DFT results

Crystal  Symmetry  Method  Result
TlGaTeSe  Ama2  PBEsol  density 7.256 g/cm³; mean distance to the nearest neighbour 2.706 Å; lattice constant a 6.569 Å; lattice constant b 11.63 Å; lattice constant c 11.51 Å
PtNi3CuAl3  P4mm  PET-OMat-S (machine-learned potential)  lowest optical phonon at the zone centre (negative if imaginary) 80.62 cm⁻¹